Calculated properties

Formula; Space group; Theory; C12 [GPa]; C13 [GPa]; C33 [GPa]; C44 [GPa]; Largest local magnetic moment (spin contribution) [Bohr magnetons]; Poisson's ratio (Voigt–Reuss–Hill average)
hexagonal GdIr; P6₃/mmc, hexagonal; GGA-PBEsol; 70.75; 116.5; 183.4; 43.54; 6.942; 0.367